DFT results

According to HSE06 at r²SCAN's lattice, C on O's site next to C on O's site in bixbyite In2O3 [Ia-3] (charge +4, C1 symmetry) (remark: further local modes may be missing) has a ⟨d(C–O)⟩ over 2 O neighbours of the defect C closest to O of 1.327 angstrom and a C–C bond length at the defect of 1.381 angstrom.
At the r2SCAN level, interstitial C in monoclinic HfO2 [P21/c] (charge +1, C1 symmetry) shows a mean C–O distance (defect C to 2 O neighbours) of 1.426 angstrom and a total magnetic moment (spin contribution) of 1 Bohr magnetons.
At the PBEsol at r²SCAN's lattice level, the carbon interstitial in monoclinic gallium sesquioxide (C1-symmetric defect with net charge +2) shows a mean C–O distance (defect C to 2 O neighbours) of 1.289 angstrom.
At the RPBE at r²SCAN's lattice level, carbon replacing silicon next to the copper interstitial in alpha-quartz silicon(IV) oxide [P3221] (C2-symmetric defect with net charge +1) (remark: the structure may be metastable in r2SCAN) shows a mean C–O distance (defect C to 2 O neighbours) of 1.368 angstrom.
At the PBEsol at r²SCAN's lattice level, aluminum replacing zirconium next to carbon replacing oxygen in baddeleyite (zirconium(IV) oxide) (defect charge +3, O site with CN = 3, C1 point symmetry) shows a mean C–O distance (defect C to 2 O neighbours) of 1.293 angstrom and a mean Al–O distance (defect Al to 2 O neighbours) of 1.854 angstrom.
At the r2SCAN level, carbon replacing oxygen next to magnesium replacing aluminum in α-aluminum(III) oxide (C1-symmetric defect with net charge +1) shows a mean C–O distance (defect C to 2 O neighbours) of 1.571 angstrom, a defect bond length d_Mg-O (shortest) of 1.873 angstrom and a total magnetic moment (spin contribution) of 0 Bohr magnetons.
At the RPBE at r²SCAN's lattice level, carbon replacing oxygen next to silicon replacing hafnium in HfZrO4 (hafnium zirconate) [Pc] (polar o-phase, alternating Hf/Zr (001) layers, q = +4, 4-coordinate O site, defect point group C1) shows a mean C–O distance (defect C to 2 O neighbours) of 1.286 angstrom and a mean Si–O distance (defect Si to 2 O neighbours) of 1.677 angstrom.